Calculated properties

Calculations on an N atom (bonded to 2 Si at 1.72 Å and 1 Ga at 1.90 Å; 2.8 Å from the defect's centre; 1.2 Å into the amorphous Si3N4 from the interface at the metal face (0001) of Al0.25Ga0.75N) at an N dangling bond (backed by two Si and one Ga) (charge 0; spin moment 1 μB; 1.3 Å into the amorphous Si3N4 from the interface at the metal face (0001) of Al0.25Ga0.75N) in a stack of Al₀.₂₅Ga₀.₇₅N capped with Si₃N₄ on its polar surfaces with HSE06 ΔSCF (remark: atoms' shifts narrowly missed their lab check; one small model of the interface; the mean of any spin-split line; the carrier is trapped on other atoms nearby; includes this model's interface dipole) yield a core-level N 1s binding-energy shift (relative to the mean line inside the Al0.25Ga0.75N without the defect) of -0.51 eV.
With rev-vdW-DF2, we obtain for the reaction Co(tmeda)Cl2* + Si* → Co(tmeda)Cl* + SiCl* on Si-terminated CoSi2(111) (tmeda: tetramethylethylenediamine) (remark: the barrier may be too low, as DFT didn't follow the whole path) a Co-Cl distance in the transition state (breaking bond) of 2.36 Å, a Cl-Si distance in the transition state (forming bond) of 2.70 Å, a magnitude of the transition state's imaginary frequency (rigid slab) of 43 cm-1, a net Bader charge on the adsorbate in the transition state of -0.58 e and a zero-point correction to the forward barrier of 0.04 eV.
Calculations on the band of the symmetric Si-C stretch of CH3 bonded to Si (one mode per cell) at the reacting site after the step N-H* + SiMe3(NMe2) → N-SiMe3* + HNMe2 on Si₃N₄ (amorphous, surface NH₂: 4.3 nm⁻², surface NH: 4.3 nm⁻²) (1.2 nm² cell) with r²SCAN+rVV10 (remark: one small patch, and a learned potential made the glass; the product may have lower forms; less sure, as it couples to atoms that were held) yield a share of the named motion in the band of 67 %.
Calculations on O_i in a-In-Ga-Zn-O (In:Ga:Zn = 3:2:1) (mean over sites) with HSE (remark: a learned potential made the glass; not checked against measurements; it may sooner change its charge at some sites; a lower hop is often missed) yield a lowest single-hop barrier (charge -2, the spare oxide ion moves on) of 0.79 eV.
With r²SCAN molecular dynamics, we obtain for the recoil ejection of ZrF from the surface of fluorinated (1̄11) facet of m-ZrO₂ carrying 18.0 F per nm² (kick along the outward normal to the group ZrF as a whole, which has 3 Zr-O and 4 Zr-F bonds to the surface and whose Zr lies 1.80 Å below the highest atom, 1.33 nm² cell at 0 K) (remark: not checked against measurements) an outward kinetic energy left to the ZrF3 once it has escaped (estimated after a recoil of 16.89 eV) of 1.83 eV and an outward kinetic energy left to the ZrF3 once it has escaped (estimated after a recoil of 28.15 eV) of 12.80 eV.
Calculations on the Ir(hfac)(CO)₂* → Ir(CF₃C(O)CC(CF₃)O)(CO)₂* + H* step on an iridium(211) surface precovered with 2.2 silicon atoms per nm² (1.82 nm² cell, hfac: hexafluoroacetylacetonate) with r²SCAN+rVV10//rev-vdW-DF2 (remark: the same calculation in rev-vdW-DF2 missed its lab check on clean surfaces' barriers) yield an activation barrier from the adsorbed reactant of 0.58 eV and an energy of the transition state relative to the gas-phase reactant of -3.59 eV.
With r²SCAN+rVV10//rev-vdW-DF2, we obtain for Si₂H₆* → SiH₃SiH₂* + H* on CsCl-type RuSi(110), Ru/Si termination, 6.2 CO per nm² precoverage (0.97 nm² cell) (remark: the same calculation in rev-vdW-DF2 missed its lab check on clean surfaces' barriers; the saddle has no imaginary mode on a rigid slab; it binds differently on the clean surface) an energy of the transition state less that on the clean surface, both relative to the gas of 1.91 eV.
Calculations on the reaction O-H* + Mn(iPr-amd)2 → O-Mn(iPr-amd)* + HiPr-amd (first ligand exchange; iPr-amd = N,N'-diisopropylacetamidinato) on hydroxylated α-Al₂O₃ substrate, (0001) face, bridging OH site density 15.3 nm⁻² (1.37 nm² cell) with r²SCAN+rVV10 (remark: crowded by its periodic images) yield a H-N distance at the transition state (a bond that the reaction forms) of 1.22 Å, a Mn-O distance at the transition state (a bond that the reaction forms) of 2.18 Å, a O-H distance at the transition state (a bond that the reaction breaks) of 1.33 Å, a Mn-N distance at the transition state (a bond that the reaction breaks, shorter of two) of 2.17 Å, a Mn-N distance at the transition state (a bond that the reaction breaks, longer of two) of 2.82 Å and a lower bound on the transition state's imaginary frequency of 737 cm-1.